{"compound": "bixbyite In₂O₃", "system": "Cr(In) center, charge +2, spin 1/2, on the In site with 6 O at a mean 2.19 Å, about C2 symmetry, nucleus: In with 6 O at 2.09 to 2.37 Å, 3.86 Å from the atom with the most spin, mean of 2 alike", "method": "r²SCAN on HSE06 geometries", "¹¹⁵In nuclear quadrupole coupling constant [MHz]": -182, "N↑ − N↓ in the atom's Voronoi cell [electrons]": 0.001}